Be3Sc gate on a-SiO2 by r2SCAN (remark: a learned potential made the glass) => effective work function of the metal on the dielectric 3.344 eV, workfunction of the detached gate metal 2.895 eV